Computed values

HSE06 gives the (110) surface plane of LiZrRhPb (F-43m, no. 216) (film 9.2 angstroms in thickness) an ionization potential of 3.13 eV.

r2SCAN gives Sc4Li2AlGa3 (Amm2, no. 38) a mean Al–neighbor distance (9 nearest neighbors) of 2.839 Å.